Calculated properties

Q: What does SevenNet-0 (machine-learned potential) give for Co4GeSi in Pmn21?
A: The formation energy per atom is -0.32 eV atom⁻¹.

Task: estimate the PBE result for monoclinic Cd1 Ce2 Pb1 Pt2 in Cm.
Answer: formation energy per atom -0.70 eV atom⁻¹

Q: What does PET-OMAD-S+D3(BJ) (machine-learned potential) give for hexagonal Ga2 Se1 Te1 in P$\bar{6}$m2?
A: The formation energy per atom is -0.36 eV atom⁻¹.

Task: estimate the SevenNet-l3i5 (machine-learned potential) result for SrCaRu2O6 in P4/mmm.
Answer: formation energy per atom -1.69 eV atom⁻¹

Task: estimate the revTPSS result for rhombohedral Al1 As2 B3 N2 in R3m (remark: doubtful: it includes the strain energy of another functional's geometry).
Answer: formation energy per atom -0.20 eV atom⁻¹

Task: estimate the PBEsol result for rhombohedral Al1 La2 O6 Sc1 in R3.
Answer: formation energy per atom -3.29 eV atom⁻¹

Task: estimate the PBEsol result for trigonal B2 N1 P1 in P3m1.
Answer: formation energy per atom -0.34 eV atom⁻¹

Q: What does r2SCAN give for rhombohedral Ga1 O3 Ti1 in R3c (remark: doubtful: it includes the strain energy of another functional's geometry)?
A: The formation energy per atom is -2.50 eV atom⁻¹.

Task: estimate the AM05 result for tetragonal Ag1 Hg1 Na1 Te2 in P$\bar{4}$m2.
Answer: formation energy per atom -0.27 eV atom⁻¹

Task: estimate the MACE-MPA-0 (machine-learned potential) result for trigonal Co2 Rh1 in P$\bar{3}$m1.
Answer: formation energy per atom 0.08 eV atom⁻¹

Task: estimate the MS2 result for rhombohedral Ce1 O6 Pb2 Ta1 in R3 (remark: doubtful: it includes the strain energy of another functional's geometry).
Answer: formation energy per atom -2.36 eV atom⁻¹

Q: What does PBEsol give for NbWSi4 in F222?
A: The formation energy per atom is -0.47 eV atom⁻¹.

Task: estimate the PBE result for tetragonal Ba1 N2 Na4 in I4$_{1}$/amd.
Answer: formation energy per atom 0.12 eV atom⁻¹

Task: estimate the PBEsol result for PdNiAu2Sn4 in P-3m1.
Answer: formation energy per atom -0.34 eV atom⁻¹

Task: estimate the PBE+D3(BJ) result for hexagonal Cl2 P2 V1 W1 in P$\bar{6}$m2.
Answer: formation energy per atom -0.06 eV atom⁻¹

Task: estimate the PBE result for β-NaFeO2-type ZnGeN$_{2}$.
Answer: formation energy per atom -0.16 eV atom⁻¹

Task: estimate the MACE-MPA-0 (machine-learned potential) result for Ni5Ge2Si3 in C2/m.
Answer: formation energy per atom -0.28 eV atom⁻¹

Task: estimate the PET-OMat-S (machine-learned potential) result for monoclinic Ag3 Co2 Pd1 Sn2 in Pm.
Answer: formation energy per atom 0.08 eV atom⁻¹

Task: estimate the r2SCAN result for tetragonal Al1 As8 In7 in P$\bar{4}$2m (remark: doubtful).
Answer: formation energy per atom -0.42 eV atom⁻¹

Q: What does LDA give for MgAl2O4 in Imma (remark: doubtful: it includes the strain energy of another functional's geometry)?
A: The formation energy per atom is -3.29 eV atom⁻¹.
Experimentally, MgAl2O4 (spinel, Fd-3m) has a formation enthalpy of -2288 kJ/mol (298 K).

Task: estimate the SevenNet-l3i5 (machine-learned potential) result for Lu2Ge2O5 in P-3m1 (remark: doubtful: it includes the strain energy of another functional's geometry).
Answer: formation energy per atom -2.16 eV atom⁻¹

Task: estimate the SCAN result for rhombohedral Mn1 O8 Pb3 V1 in R3m (remark: doubtful: it includes the strain energy of another functional's geometry).
Answer: formation energy per atom -1.78 eV atom⁻¹

Task: estimate the PET-OMat-S (machine-learned potential) result for rhombohedral In4 Se3 in R$\bar{3}$m (remark: doubtful: it includes the strain energy of another functional's geometry).
Answer: formation energy per atom -0.39 eV atom⁻¹

Q: What does rev-vdW-DF2 give for hexagonal Se1 Te3 W2 in P$\bar{6}$m2 (P3m1 order with 0% unlike pairs)?
A: The formation energy per atom is -0.15 eV atom⁻¹.